Computed values

* Zr3InC2 (space group P63/mmc), (0001) surface: the study of adsorption in HSE06 (starting from r2SCAN's structures) HSE06 adsorption energy of H -1.529 eV
* anti-K2NiF4-type Sr4Sb2O, (001) surface: the study of adsorption in HSE06 (starting from r2SCAN+rVV10's structures) (remark: at this coverage) HSE06 adsorption energy of H 1.27 eV
* HfTi4N4 (space group I4/m), (310) surface: the study of adsorption in HSE06 (starting from r2SCAN's structures) HSE06 adsorption energy of H -0.703 eV
* Ti5GeSb2 (space group I4/mcm), (101) surface: the study of adsorption in HSE06 (starting from r2SCAN's structures) HSE06 adsorption energy of H -1.39 eV, HSE06 adsorption energy of N -3.45 eV, difference in adsorption energies (H minus N) at the HSE06 level 2.058 eV
* Ti5N4 (space group I4/m), (001) surface: the study of adsorption in HSE06 (starting from r2SCAN's structures) HSE06 adsorption energy of H -0.627 eV
* Ba4Nb3O10 (space group I4/mmm), (001) surface: the study of adsorption in HSE06 (starting from r2SCAN's structures) HSE06 adsorption energy of H -0.124 eV
* Ti16C5N3 (space group Cm), (201) surface: the study of adsorption in HSE06 (starting from r2SCAN's structures) (remark: on one of two sides that nearly tie) HSE06 adsorption energy of H -1.49 eV
* orthorhombic distrontium silicide, (001) surface: the study of adsorption in HSE06 (starting from r2SCAN's structures) (remark: at this coverage) HSE06 adsorption energy of H -0.28 eV